Computed values

Task: estimate the BEEF-vdW on rev-vdW-DF2 geometries result for an ordered monolayer of the amine C10H6F17N (R-NH2 → RNH2*, R = 1H,1H,2H,2H-perfluorodecyl) on bare Ta(110) substrate (2.61 molecules per nm², 1 per cell) (remark: this kind of calculation missed its lab check; such changes were mostly too negative).
Answer: Φ_coated − Φ_uncoated -1.35 eV

Q: What does r2SCAN+rVV10 give for a C atom (bonded to 2 H, N and C; C-N 1.49 Å, C-C 1.52 Å; one of 2 alike) of intact adsorbed SiH2(NEt2)2 on Ru(0001), with a quarter layer of O in hcp hollows (2×2) (coverage 0.57 per nm²) (remark: partly dissociated, with a bond stretched by over 18%; at best metastable, as a reacted form is lower; a bond of the surface opens)?
A: The shortest C–H bond length is 1.09 angstrom, the max. C-H bond distance is 1.10 angstrom and the z coordinate relative to the highest non-hydrogen atom of the slab without adsorbate is 2.3 angstrom.

Task: estimate the TASK on r2SCAN+rVV10 geometries result for 2H-MoSe2 (space group P63/mmc) with Ge replacing 2.08% of the Se atoms (6.7×10²⁰ cm⁻³) (bulk layered crystal, periodic array of neutral dopants, at the undoped r2SCAN+rVV10 lattice, no spin-orbit coupling) (remark: not checked against measurements; other states lie between the host-like edges).
Answer: calculated change in Eg with doping (host-like valence edge to host-like conduction edge) 0.089 eV

Task: estimate the HSE06 on r2SCAN geometries result for a Ga atom (bonded to 4 O; 2.66 Å from the defect) at interstitial H (charge -1; as H on metal; nearest metals Ga at 1.6 Å, Zn at 2.3 Å, Zn at 2.4 Å, Ga at 2.7 Å and Zn at 3.1 Å) in amorphous indium gallium zinc oxide with an atomic ratio of In:Ga:Zn = 1:3:2 (remark: such values missed their lab check; a learned potential made the glass; usually not the lowest form at this charge).
Answer: ⁷¹Ga NMR quadrupolar coupling parameter C_Q 18.5 MHz

Q: What does r²SCAN give for vacancy-mediated Bi diffusion in NbSi2 (P6222, no. 180) (on Si's site, paired with a vacancy of Si)?
A: The QTAIM (Bader) net atomic charge of Bi at the saddle point is -0.29 e, the local magnetic moment on Bi in the transition state is 0 μB, the defect relaxation volume in the saddle-point configuration is 13.3 Å^3, the shortest Bi-Si interatomic distance at the saddle point is 2.71 angstrom and the shortest Bi-Nb interatomic distance at the saddle point is 2.74 angstrom.

Task: estimate the r²SCAN result for Nb on the Si site in hafnon (HfSiO4).
Answer: minimum Nb–O interatomic distance in charge state +1 1.82 angstrom, distance of the Nb atom from the lattice site, charge +1 0.00 angstrom, minimum Nb–O interatomic distance in charge state 0 1.87 angstrom, distance of the Nb atom from the lattice site, charge 0 0.00 angstrom, minimum Nb–O interatomic distance in charge state -1 1.92 angstrom and distance of the Nb atom from the lattice site, charge -1 0.00 angstrom

Q: What does HSE give for a H–Ca defect pair (H_i–Ca_Al) in α-Al2O3 (charge +2, spin 1, about C1 symmetry, nucleus: Al with 6 O at 1.80 to 2.19 Å, 2.19 Å from the atom with the most spin) (remark: the isotropic part lacks core polarization)?
A: The ²⁷Al isotropic hyperfine coupling constant is -11.6 MHz and the axial part b of the aluminum-27 hyperfine interaction (A∥ = A_iso + 2b) is 0.26 MHz.

Q: What does HSE06 ΔSCF on r2SCAN geometries give for an O atom (neighbours Zn at 2.03 Å (which has 5 O), Zn at 2.06 Å (5 O), In at 2.08 Å (5 O), In at 2.32 Å (5 O)) in amorphous indium gallium zinc oxide with an atomic ratio of In:Ga:Zn = 5:1:3 (defect-free, quenched sample 6) (remark: not checked against measurements; a learned potential made the glass)?
A: The O 1s chemical shift in binding energy, referenced to the average of all O sites in the defect-free film is -0.26 eV.

Task: estimate the r2SCAN-D4/SMD//B3LYP-D4 result for the hydrolytic cleavage by H3O⁺(aq) of the Si–O bond in Si(OH)2F-OH (3 further explicit waters, etchant at 1 mol/L, associative path) (remark: this method missed its lab check; probably too high, as the hydronium must stay beside the bond).
Answer: free energy of the pre-reaction complex with respect to the isolated reactants at 25 °C 23.7 kJ mol⁻¹, relative Gibbs energy of intermediate 1 (adduct, 25 °C, separated reactants = 0) 59.0 kJ mol⁻¹, Gibbs energy ΔG of the 2nd intermediate (addition complex) relative to the infinitely separated reactants at 25 °C 54.5 kJ mol⁻¹, free energy of adduct intermediate IM3 with respect to the isolated reactants at 25 °C 58.1 kJ mol⁻¹, ΔG_TS4 relative to the sum of the isolated reactants (Si-O scission, T = 25 °C) 59.9 kJ mol⁻¹ and ΔG(separated reactants → product complex) at 25 °C 21.3 kJ mol⁻¹

Q: What does B3LYP-D4/C-PCM give for the second transition-state structure of H3PO4-mediated Ti-O bond rupture in aqueous Ti(OSiH3)2(OH)-OSiH3 (Ti silicate cluster) (3 further explicit waters, etchant at 1 mol/L, a path on which the metal first binds the new group; at this point: H transfer)?
A: The d(Ti–O) for the bond to the leaving group is 2.049 angstrom and the magnitude of the imaginary wavenumber is 518 1/cm.

Task: estimate the r2SCAN molecular dynamics result for one impact of a neutral 25 eV Cl atom on fluorine-terminated silicon (100) in the 2×1 reconstruction (one F at each end of every dimer) (incident along the normal, on a line that passes 1.31 Å from Si 2.5 Å below the top and 0.63 Å from Si 3.9 Å below the top, slab at 0 K, at the moment of the greatest force on the projectile) (remark: one trajectory, not a mean).
Answer: force experienced by the projectile 25.8 eV/Å, separation between the projectile and its nearest Si neighbour 1.59 angstrom, depth of the projectile relative to the highest host atom (positive below, negative above) 2.52 angstrom and kinetic energy carried by the projectile 5.89 eV

Q: What does r²SCAN give for an In atom (bonded to 6 O; 3.64 Å from the defect) at an O vacancy (charge +2; the missing O was bonded to 3 In and 1 Zn; nearest metals In at 2.5 Å, In at 2.6 Å, Zn at 2.7 Å, In at 2.9 Å and In at 3.4 Å) in amorphous In-Ga-Zn oxide (In:Ga:Zn = 3:1:1) (remark: not checked against measurements; a learned potential made the glass; without the cell's charged background, about 0.2 eV higher per unit of positive charge; with the core hole its sign may differ)?
A: The initial-state In 1s core-level binding energy shift relative to the In average in the defect-free film is 0.11 eV and the In 1s BE shift (initial state only, same atom, defective minus pristine) is 0.32 eV.

Q: What does rev-vdW-DF2 with spin-orbit coupling give for a van der Waals heterostructure of monolayer ZrSe2 on polar monolayer Al2Se3 (α-In2Se3 structure) (1×1 on 1×1 cells, the polar layer strained to fit, the polar layer's dipole away from ZrSe2, which lies on its sixfold side) (remark: not checked against measurements)?
A: The valence band maximum at the Γ point with respect to the top-surface vacuum level is -5.609 eV, the VBM weight on layer 1 from the bottom is 0.00 %, the VBM weight on layer 2 from the bottom is 100 %, the CBM energy at the M point referenced to the top-surface vacuum level is -5.373 eV, the projected weight of the lowest-energy conduction band state on layer 1 from the bottom is 4 % and the projected weight of the lowest-energy conduction band state on layer 2 from the bottom is 96 %.

Q: What does GGA-PBEsol give for the band of the antisymmetric Hf-Cl stretch of Cl bonded to Hf (one mode per cell) at the reacting site after the step Mg-O-H* + HfCl4 → Mg-O-HfCl3* + HCl (earlier: MgCp2 binds at O-H and loses Cp as CpH, then H2O replaces the grafted group's Cp with OH, releasing CpH) on α-cristobalite SiO2(101) with a single-silanol density of 4.9 nm⁻² (1.6 nm² cell) (remark: not checked against measurements; the product may have lower forms; less sure, as it couples to atoms that were held; rough, from few k-points)?
A: The IR intensity per cell summed over both in-plane directions is 12 km/mol.

Q: What does DD-PBE0 on HSE06 geometries give for Ir in an interstitial position in beta-Si3N4 (charge +2, spin 1/2, about Ci symmetry, nucleus: Ir with 6 N at 2.26 to 2.54 Å, part of the defect and with the most spin)?
A: The spin density integrated over the atom's Voronoi cell is 0.741 electrons.

Q: What does r2SCAN on HSE06 geometries give for C on B's site next to C on B's site in BN (F-43m) (charge +1, spin 1/2, about Cs symmetry, nucleus: B with 4 N at 1.55 to 1.57 Å, 2.34 Å from the atom with the most spin)?
A: The ¹¹B quadrupolar coupling constant CQ is 0.35 MHz and the spin density integrated over the atom's Voronoi cell is 0.022 electrons.

Q: What does r2SCAN + Landauer transport give for Ni-for-Si substitution at the (131) twin boundary of C54-TiSi2 (1.37 solute atoms per nm², with a the shortest axis and c the longest) (remark: this method missed its lab check on pure metals' clean boundaries; may not be converged)?
A: The excess specific resistance relative to the clean boundary is -0.090 fΩ m², the resistance-area product is 1.86 fΩ m², the ⟨R⟩, average electron reflection probability is 53.7 % and the Landauer conductance per unit area is 0.2892 ×10¹⁵ S/m².

Task: estimate the DD-r2SCAN result for P on N's site next to interstitial F in wurtzite GaN (P63mc) (net spin 1 μB at charge 0 and 0 μB at charge -1) (remark: one charge is never the lowest (negative U); such values missed their lab check).
Answer: vertical emission energy for radiative electron capture at charge state 0 1.31 eV, vertical photoionisation energy for electron release from charge state -1 3.01 eV, vertical photoluminescence energy for hole capture at charge -1 0.68 eV and E_abs for hole photoemission to the valence band from q = 0 (vertical) 2.38 eV

Task: estimate the DD-RSH-CAM result for C on the Hf site in CdI2-type HfS2.
Answer: minimum C–S interatomic distance in charge state +2 1.72 angstrom, distance of the C atom from the lattice site, charge +2 1.41 angstrom, minimum C–S interatomic distance in charge state 0 1.72 angstrom, distance of the C atom from the lattice site, charge 0 1.25 angstrom, minimum C–S interatomic distance in charge state -1 1.75 angstrom and distance of the C atom from the lattice site, charge -1 1.25 angstrom

Task: estimate the HSE06 ΔSCF result for a Si atom (bonded to 3 O at 1.58 to 1.68 Å and 1 Si at 2.33 Å; 1.4 Å from the defect's centre; 1.6 Å into the amorphous SiO2 from the interface) at an O vacancy (charge 0; 2.0 Å into the amorphous SiO2 from the interface) in a stack of SiO2 on 4H-SiC(11-20) (remark: atoms' shifts narrowly missed their lab check; one small model of the interface; the frozen core made Si's shifts 12% too large in test molecules).
Answer: ΔEB(Si 2p) relative to the same atom in the defect-free system -0.82 eV

Q: What does r2SCAN on HSE06 geometries give for a N–Y defect pair (N_i–Y_Al) in wurtzite AlN (P63mc, no. 186) (charge 0, spin 1/2, about Cs symmetry, nucleus: N with 4 Al at 1.85 to 1.91 Å, 2.72 Å from the atom with the most spin, mean of 2 alike) (remark: in a test radical the isotropic part was over 25% off the all-electron value)?
A: The a_iso(¹⁴N) is 2.18 MHz and the ¹⁴N dipolar HFCC A_dip (A∥ = A_iso + 2A_dip) is 0.86 MHz.

Q: What does ωB97M-V//r2SCAN+rVV10 give for SiH2(NEt2)2 adsorbed on bare Cu2O(111) (coverage 0.81 per nm², intact) (remark: not checked against measurements; at best metastable, as a reacted form is lower in r2SCAN+rVV10)?
A: The adsorption energy, negative when adsorption is favourable is -2.33 eV.

Task: estimate the DD-r2SCAN + one-dimensional multiphonon theory with HSE06 coupling result for a Sn–N defect pair (Sn_Ge–N_Ge) in diamond-cubic Ge (net spin 1 μB at charge 0 and 0 μB at charge -1) (remark: the carrier changes its orbital on the way; one vibration describes it poorly; from an extrapolated curve; such values missed their lab check badly, and real capture can be far faster).
Answer: σp (direct multiphonon, 300 K, q = -1) 4.7e-14 cm²

Q: What does PBE0-D3(BJ)//ωB97X-D3(BJ) give for the product complex (PC) for the ligand exchange RuCl2(CO)3(g) + Zn(C2H5)2(g) → Ru(C2H5)Cl(CO)3(g) + Zn(C2H5)Cl(g) (singlet) (remark: not checked against measurements)?
A: The enthalpy at 298 K with respect to the infinitely separated reactants is -213.8 kJ mol⁻¹.